F at the (530)[001] Σ17 symmetric tilt GB in bcc W, Γ = 1/0.88 atoms/nm² / r²SCAN (remark: not checked against measurements; a lower, rearranged form isn't counted) / free-surface segregation energy from a substitutional site in bulk W (negative if bound) (solute at its most stable site on either fracture surface) -7.10 eV